formula & space group & system & method & result \\
\hline
SrCaTi$_{2}$N$_{4}$ & P4mm & Vac$_\text{Ti}^{0}$ (site 1 of 2), 32-atom cell & HSE06 & theoretical widest gap near the Fermi level 1.277 eV; theoretical gap between filled and empty levels 0.000 eV; largest spin moment on one atom 0.697 μB \\
UPb$_{2}$TeO$_{8}$ & P2$_{1}$/c & (001) face, 11.9 Å film & LDA+U & ionization energy 6.14 eV \\
InAl$_{3}$As$_{2}$Sb$_{2}$ & P3m1 & - & PBEsol & volume 27.1 Å³/atom \\
TeBr4 & C2/c & neutral Br vacancy (2-fold site), 30-atom cell & DD-r2SCANH & theoretical gap between filled and empty levels 2.128 eV; net spin moment of the cell 1 μB \\
Ag$_{7}$Cu$_{2}$ & P$\bar{3}$m1 & Pt$_\text{Ag}$ (site 2 of 4), 1 in 28 & r2SCAN & lattice constant a 2.858 Å; lattice constant c 20.39 Å; mean distance from the doped site to its 12 nearest neighbours 2.802 Å; change in volume per atom -0.421 % \\
InCrO$_{2}$ & R$\bar{3}$m & - & r2SCAN & theoretical band gap 0.00 eV \\
TiPtAl$_{5}$ & P4/mmm & Vac$_\text{Al}^{0}$ (12-fold site), 28-atom cell & r2SCAN & density of states within about 0.4 eV of the Fermi level 0.398 states/eV per atom \\
Ni$_{2}$AgIn & P$\bar{6}$m2 & - & HSE06 & density of states within about 0.4 eV of the Fermi level 0.469 states/eV per atom \\
PdAl & P213 & V substituting for Pd, 3.12% V & HSE06 & spin polarisation near the Fermi level 5.43 %; net spin moment of the cell 3.345 μB; largest spin moment on one atom 2.648 μB \\
Au2Zn3 & P-3m1 & - & r2SCAN+D3(BJ) & volume 16.9 Å³/atom \\
Li$_{2}$MnF$_{5}$ & C2/c & - & DD-r2SCANH & theoretical widest gap near the Fermi level 7.646 eV; theoretical gap between filled and empty levels 7.646 eV; largest spin moment on one atom 3.809 μB \\
Cu$_{3}$ZnF$_{8}$ & Cm & - & r2SCAN & density of states within about 0.4 eV of the Fermi level 0.119 states/eV per atom; spin polarisation near the Fermi level -97.54 %; largest spin moment on one atom 0.821 μB \\
NbMoN & P4/nmm & (101) face, 11.4 Å film & HSE06 & theoretical band gap 0.00 eV \\
Mg2Zn5CdSe8 & P-42m & middle pair & r2SCAN+D4 & interaction energy of the pair (negative for attraction) -0.044 eV \\
Lu$_{2}$PbCl$_{2}$ & R$\bar{3}$m & two-dimensional structure, 1 layer & HSE06+D3(BJ) & ionization energy 3.38 eV \\
SnSiGe$_{2}$ & P3m1 & Vac$_\text{Ge}^{0}$ (next to 1 Si and 3 Sn), 32-atom cell & PBEsol+D3(BJ) & density of states within about 0.4 eV of the Fermi level 0.234 states/eV per atom \\
La5RuTe4 & I4/m & - & HSE06 & density of states within about 0.2 eV of the Fermi level 0.662 states/eV per atom \\
HfPtSe$_{3}$Te & Cm & - & r2SCAN+D3(BJ) & lattice constant a 25.88 Å; lattice constant b 3.765 Å; lattice constant c 6.271 Å; density 8.180 g/cm³; mean distance to the nearest neighbour 2.569 Å; β of the conventional cell 101.2 ° \\
Ag$_{4}$Al$_{7}$ & C2/m & (001) face, 13.1 Å film & PBEsol & density of states within about 0.2 eV of the Fermi level 0.359 states/eV per atom \\
Mo$_{3}$MnAl$_{2}$C$_{2}$ & P3m1 & (11$\bar{2}$0) face, 5.9 Å film & PBEsol & work function 4.13 eV \\
Sr4Sn2SbP3 & Cm & - & HSE06 & mean distance from Sb to its nearest neighbour 2.836 Å; mean distance from P to its nearest neighbour 2.592 Å \\
Ga5P4As & I-4m2 & (100) surface, 7.8 Å film & HSE06 & surface energy 0.80 J/m2 \\
Zr4MnRh3 & P4/mmm & Ta substituting for Zr (8-fold site), 1 in 16 & vdW-DF-C09 & density of states within about 0.4 eV of the Fermi level 0.838 states/eV per atom \\
LaSc$_{2}$NO$_{2}$ & P$\bar{3}$m1 & - & SevenNet-l3i5 (machine-learned potential) & formation energy -2.55 eV/atom \\
Nb$_{6}$RhAu & Pm$\bar{3}$ & Cd$_\text{Au}$, 1 in 4 & r2SCAN & substitution energy 1.07 eV \\
YWN3 & C2/m & (010) surface, 7.1 Å film & vdW-DF-cx & electron affinity 3.83 eV \\
CaLa$_{2}$YIn$_{8}$ & R3m & - & PBEsol & volume 25.8 Å³/atom \\
SrMg2Ir2 & I4/mmm & - & r2SCAN & lattice constant a 4.392 Å; lattice constant c 10.96 Å; density 8.179 g/cm³; mean distance to the nearest neighbour 2.706 Å; shortest distance between two atoms 2.423 Å \\
Ge3SSeTe & No. 8 & neutral Se monovacancy, 24-atom supercell, elemental reference states & PBEsol & formation energy 2.44 eV \\
Hf$_{3}$TiO$_{8}$ & Immm & - & PBE0 & elastic Debye temperature 533.8 K \\
Ti$_{2}$Ni & Fd$\bar{3}$m & Ag$_\text{Ti}$ (6-fold site), 1 in 16 & optB88-vdW & density of states within about 0.4 eV of the Fermi level 1.478 states/eV per atom \\
Pb$_{6}$S$_{5}$ & C2/m & - & PBEsol & volume 26.7 Å³/atom \\